DFT results

| crystal | symmetry | method | remark | result |
|---|---|---|---|---|
| Y3Pt2Si2 | Cmcm | r2SCAN | metallic, and in good metals electrons carry most of the heat | bulk-to-shear modulus ratio 1.97; speed of sound (longitudinal) 4.85 km/s; S-wave velocity VS 2.67 km/s; mean acoustic wave velocity 2.97 km/s; θ_Debye 324 K; lower limit of lattice thermal conductivity 0.76 W/(m·K) |
| zirconium vanadium boride Zr₂VB₆ | P6/mmm | r2SCAN | - | N(EF) 0.22 per eV per atom |
| Zn-Ga compound ZnGa | P4/mmm | r2SCAN | - | hyperbolic window width 0.00 eV; interband ε2 averaged over 800–2500 nm 28 |
| sodium palladium sulfide Na₂PdS₂ | Cmc2₁ | r2SCAN | - | average Bader volume of Na 9.5 Å^3; average Bader volume of Pd 21.5 Å^3; average Bader volume of S 29.6 Å^3 |
| Nb5WMo4 | P4/mmm | r2SCAN | - | plasma energy ħω_p 7.87 eV; Fermi velocity vF (rms) 8.48 ×10⁵ m/s; λ × ρ0 7.10 ×10⁻¹⁶ Ω m²; smallest intraband plasma frequency 7.42 eV; ωp,max 8.08 eV; resistivity × MFP along the best axis 6.72 ×10⁻¹⁶ Ω m² |
| C₁₂H₃₈CuO₁₄S₈ | P-1 | r2SCAN+rVV10 | - | net magnetization 0.0 μ_B/atom |
| ordered SnTe₀.₅Se₀.₅ | R-3m | r2SCAN+rVV10 | - | mean net atomic charge of Sn from Bader analysis 0.80 e; mean net atomic charge of Te from Bader analysis -0.71 e; mean net atomic charge of Se from Bader analysis -0.90 e |
| cesium sodium thorium iodide CsNaThI₆ | P-31c | r2SCAN+rVV10 | - | volume 50 Å3/atom |